Crystal, Space group, Method, Remark, Energy relative to the composition-weighted average of Na₃GaI₄ and Li₃GaI₄ in their I4/mmm forms [meV/atom]
tetragonal Na₂LiGaI₄, I4/mmm, PBEsol, doubtful: the cell and its end members may not have kept one structure, 5.129